Computed values

At the HSE06 on r²SCAN geometries level, an O atom (bonded to 1 In, 1 Ga and 2 Zn; 3.32 Å from the defect) at an O vacancy (charge 0; the missing O was bonded to 1 Ga and 3 Zn; nearest metals Zn at 1.4 Å, Ga at 1.6 Å, Zn at 2.4 Å, Zn at 2.6 Å and Zn at 3.3 Å) in amorphous 1:3:6 indium-gallium-zinc oxide (remark: such values missed their lab check; a learned potential made the glass; includes a lasting rearrangement of the glass) shows an oxygen-17 quadrupolar coupling C_Q of 1.55 MHz.